At the PBEsol level, CuAu4 in I4/mmm (remark: without LO-TO splitting) shows a highest Γ-point phonon frequency of 201 cm-1.